DFT results

Task: estimate the DFT-PBEsol result for MoSi₂ in I4/mmm (C11b structure, under a constant hydrostatic pressure of 8 GPa, in tension along [100], other stresses relaxed, stress and strain counted from the hydrostatic state) (remark: not checked against measurements; in r2SCAN an instability sets in before the peak).
Answer: ideal tensile strength (ITS, first local maximum in true stress) 40.1 GPa and nominal tensile strain at the stress maximum 15 %

Task: estimate the DFT-PBEsol result for Mo in Im-3m (in tension along [221], other stresses relaxed) (remark: the same calculation in r2SCAN missed its lab check; in r2SCAN an instability sets in before the peak).
Answer: ideal tensile strength (ITS, first local maximum in true stress) 34.1 GPa

Q: What does DFT-r2SCAN give for Ge in Fd-3m (in tension along [210], other stresses relaxed) (remark: this method missed its lab check)?
A: The ideal tensile strength (ITS, first local maximum in true stress) is 13.9 GPa and the theoretical strength as a fraction of the modulus of elasticity E is 0.115.

Q: What does RPBE give for interstitial O at the Σ7 (321)[-111] symmetric tilt grain boundary in bcc W (one O atom per 0.38 nm² of boundary, pulled along its normal at 0 K with the lateral lattice held, 60-site bicrystal 5.5 Å across at its narrowest with boundaries 13 Å apart) (remark: not checked against measurements; usually a few % past an instability)?
A: The peak normal stress σ_max in an ab initio tensile test is 24.4 GPa.

Task: estimate the DFT-r2SCAN result for LiTaO₃ in R3c (LiNbO3-type structure, in tension along [0001], other stresses relaxed) (remark: this method missed its lab check; in r2SCAN an instability sets in before the peak).
Answer: ideal tensile strength (ITS, first local maximum in true stress) 31.7 GPa and theoretical strength as a fraction of the modulus of elasticity E 0.133

Q: What does DFT-r2SCAN give for an ordered alloy with Ga on 1 of 8 Al sites in AlN in P63mc (wurtzite structure, neutral Al7GaN8 cell of symmetry P3m1, in tension along [0001], other stresses relaxed) (remark: not checked against measurements; earlier instabilities weren't tested)?
A: The ideal tensile strength (ITS, first local maximum in true stress) is 41.4 GPa, the nominal tensile strain at the stress maximum is 15 % and the solute-induced relative change in the host's ideal strength in tension is -3.0 %.

Q: What does HSE06 on r²SCAN geometries give for ZrO₂ in P4₂/nmc (tetragonal structure, in tension along [001], other stresses relaxed) (remark: the same calculation in r2SCAN missed its lab check; in r2SCAN an instability sets in before the peak)?
A: The ideal tensile strength estimated at the r2SCAN peak strain is 16.9 GPa.

Task: estimate the DFT-r2SCAN result for an ordered alloy with beryllium at a site fraction x = 1/8 on the gallium sublattice of GaAs in F-43m (neutral Ga7BeAs8 cell of symmetry F-43m, in tension along [111], other stresses relaxed) (remark: not checked against measurements; earlier instabilities weren't tested).
Answer: ideal tensile strength (ITS, first local maximum in true stress) 12.6 GPa, nominal tensile strain at the stress maximum 13.7 % and solute-induced relative change in the host's ideal strength in tension -4.1 %